Within r²SCAN, RbKMgSnTe4 in P422 is found to have a volume of 36.0 Å³ per atom.

Within PBEsol, ScCuPb in P-62m (+0.8% biaxial strain in the (10-10) plane) is found to have a computed band gap of 0.00 eV.